Au2 In2 Sb1 Sn1 [P-4m2, #115] by rVV10 -> volume 26.8 Å³/atom
Cl1 H1 Na2 O1 [P4mm, #99] by MS1 (remark: doubtful) -> hole mass (harmonic mean over directions) 2.090 m_e
Hg2AuCu [P4/mmm] by MS0 -> volume 17.4 Å³/atom
MnIrPtAu [Pmmm] by HSE06 hybrid DFT (remark: not the ground state) -> calculated band gap 0.00 eV
Sr3CaSO3 [Amm2] by MACE-MPA-0+D3(BJ) (machine-learned potential) (remark: doubtful: the cell and its end members may not have kept one structure) -> energy of mixing from Sr3CaO4 and Sr3CaS4 in the Cmmm structure 94.80 meV/atom
A15 V3Ga [Pm-3n, #223], (001) biaxial strain, ε = -1.5% by GGA-PBEsol (remark: without LO-TO splitting) -> highest zone-center phonon frequency 272 cm-1
In1 Mg1 Sr1 Zn1 [R3m, #160] by HSE06 hybrid DFT -> calculated band gap 0.00 eV
Al1 Cd2 K1 Se4 [I-4, #82], under 2 GPa pressure by evGW0@r2SCAN -> calculated smallest direct gap 2.640 eV
KNaZn2Sb2 [P-3m1] by r2SCAN meta-GGA -> mean electron effective mass 0.09 m_e
Ti2BP [P63/mmc] by HSE06 hybrid DFT -> lowest optical phonon at the zone centre (negative if imaginary) 156.5 cm⁻¹
Mn4 S3 Se1 [Cm, #8], lattice fixed to that of Cd4S3Se by PBEsol+DMFT -> largest lasting moment of a d shell in the paramagnet 4.843 μB, largest instantaneous moment of a d shell 4.859 μB
Al1 Pd1 Si2 Sr1 [I-4m2, #119] by r2SCAN+rVV10 -> calculated band gap 0.00 eV
Se3 Y2 [C2/m, #12] by WC (remark: doubtful: it includes the strain energy of another functional's geometry) -> formation energy -1.90 eV/atom
K2 Rb1 S4 W1 [I-42m, #121] by DFT-LDA -> calculated band gap 0.00 eV
Se2 Te2 W1 Zr1 [P-6m2, #187] by r2SCAN+rVV10 (remark: without LO-TO splitting) -> highest zone-center phonon frequency 289 cm-1
Br1 Cs1 I1 K1 [R3m, #160] by PBEsol+D3 -> lowest optical phonon at the zone centre (negative if imaginary) 60.13 cm⁻¹
Cd1 Mg1 Se1 Te3 Zn2 [Cm, #8] by GGA-PBEsol (remark: doubtful) -> static dielectric constant 10.6
Cd1 P1 Pt5 [P4/mmm, #123] by GGA-PBEsol -> density of states within about 0.2 eV of the Fermi level 0.439 states/eV per atom
CaAl2O4 [P21/m] by rigid-ion Morse (force field) -> lowest optical phonon at the zone centre (negative if imaginary) 171.5 cm⁻¹
As1 Rb1 S2 [Cc, #9], (010) biaxial strain, ε = +1% by SevenNet-0 (machine-learned potential) -> volume 35.4 Å³/atom
P3 Sb1 Sn2 Zn2 [C2, #5] by HSE06 hybrid DFT -> hole mass (harmonic mean over directions) 0.164 m_e, energy of mixing from ZnSnP2 and ZnSnSb2 in the I-42d structure 33.52 meV/atom
Sc6 Si1 Sn2 Te3 [C2/m, #12], under 0.5 GPa pressure by r2SCAN meta-GGA -> lowest optical phonon at the zone centre (negative if imaginary) 76.02 cm⁻¹
S1 Sc2 [P4/nmm, #129], (100) biaxial strain, ε = +0.75% by r2SCAN+D3(BJ) -> volume 20.3 Å³/atom
S2 Se2 Te1 Zn5 [Imm2, #44] by GGA-PBEsol -> lowest optical phonon at the zone centre (negative if imaginary) 46.85 cm⁻¹